DFT results

According to r²SCAN+rVV10, AgTcCl4 (space group P-1, No. 2) has an effective mass of holes at 23° to the c-axis of 4.4 mₑ, a hole mass 19° off [11−1] of 5.7 mₑ and an effective mass of holes at 24° to the b-axis of 13 mₑ.
At the r²SCAN+rVV10 level, RbSrDyCl6 (space group P-31c, No. 163) shows an in-plane (ab) hole effective mass of 22 mₑ and a hole effective mass along the c axis of 4.0 mₑ.